DFT results

formula, symmetry, system, theory, band gap by G0W0 from r2SCAN [eV], least direct gap within one spin by G0W0 from r2SCAN [eV], splitting of the conduction edge between the spins by G0W0 from r2SCAN [eV], splitting of the valence edge between the spins by G0W0 from r2SCAN [eV]
MnGe2O6, P42/mnm, start: r²SCAN, G0W0@r2SCAN, 3.29, 3.36, 0.00, 0.00